Calculated properties

HSE06+TS (on r2SCAN+rVV10's structures) run on MnI2 in P-3m1, scheme: MBD-FI, parts: layers finished: exfoliation energy in HSE06+TS = 14.4 meV/Å²
DFT-r2SCAN run on Hf3O3N2 (023) surface in Cmc2_1 finished: surface energy = 1.43 J/m²
DFT-r2SCAN run on Al2Os2FeTi (110) surface in Cmmm finished: work function = 4.28 eV
DFT-r2SCAN run on Ni3Hg2Sn in Fmm2 finished: formation energy = -0.01 eV per atom
r2SCAN+rVV10 run on VCuNa2S4 in Fddd finished: density = 2.88 g/cm³, energy above competing phases = 32 meV/atom, cohesive energy = 3.98 eV/atom
r2SCAN+rVV10 run on NaHf4N5 in R-3m finished: bulk modulus = 184 GPa
DFT-r2SCAN run on K2Sr2Mg5TiSb8O30 in P3 finished: formation energy = -2.20 eV per atom
DFT-r2SCAN run on HfMo15C8 in P1 finished: formation energy = -0.18 eV per atom